Simulation summary

compound, space group, functional, net spin moment [Bohr magnetons per atom]
HgReF6, R-3, r2SCAN meta-GGA, 0.1
GdPd2Si2, I4/mmm, optPBE-vdW, 1.4